C14 ScFe2 (P63/mmc) by HSE → formation energy -0.1 eV/atom
Li2EuGeS4 (I-42m) by B3LYP → average volume per atom 22 Å³/atom